First-principles data

* gas-phase reaction Si(OH)3 → Si(OH)2 + OH: PBE0-D3(BJ) Si-O distance to the leaving ligand in the reactant 1.640 Å, total Wiberg-Mayer bond order to the leaving ligand 0.84, relaxed force constant of the bond that breaks 463 N/m, Bader charge on the leaving ligand in the reactant -0.82 e, electronic dissociation energy to unrelaxed fragments 374 kJ/mol
* the gas-phase reaction SiH3(OtBu) → SiH3 + OtBu: PBE0-D3(BJ) Si-O distance to the leaving ligand in the reactant 1.638 Å, total Wiberg-Mayer bond order to the leaving ligand 0.81, relaxed force constant of the bond that breaks 469 N/m, Bader charge on the leaving ligand in the reactant -0.82 e, electronic dissociation energy to unrelaxed fragments 459 kJ/mol
* gas-phase reaction Si(NMe2)(OMe)3 → Si(NMe2)(OMe)2 + OMe: PBE0-D3(BJ) Si-O distance to the leaving ligand in the reactant 1.637 Å, total Wiberg-Mayer bond order to the leaving ligand 0.75, relaxed force constant of the bond that breaks 466 N/m, Bader charge on the leaving ligand in the reactant -0.83 e, electronic dissociation energy to unrelaxed fragments 510 kJ/mol
* gas-phase reaction Si(NEt2)(OMe)3 → Si(NEt2)(OMe)2 + OMe: PBE0-D3(BJ) Si-O distance to the leaving ligand in the reactant 1.636 Å, total Wiberg-Mayer bond order to the leaving ligand 0.74, relaxed force constant of the bond that breaks 468 N/m, Bader charge on the leaving ligand in the reactant -0.83 e, electronic dissociation energy to unrelaxed fragments 508 kJ/mol